## B2AsP (I-42d)
r2SCAN results
D_calc: 4.19 g/cm³
E_compound − E_competing phases: 17 meV per atom
cohesion energy: 4.95 eV atom⁻¹

## GaAl(BO3)2 (P2/c)
HSE06 results
calculated electronic band gap: 7.01 eV

## PrPaO₄ (I4₁/amd)
r2SCAN results
mean atomic volume: 13.8 Å3/atom

## Mg₃TeO₆ (magnesium orthotellurate) (Ia3̄)
HSE06 results
calculated direct gap E_g^dir: 4.30 eV
D_calc: 4.54 g/cm³
E_compound − E_competing phases: 29 meV per atom
measured: Mg3TeO6 (rhombohedral Mg3TeO6 type, R-3): density = 4.47 g/cm³ (X-ray density)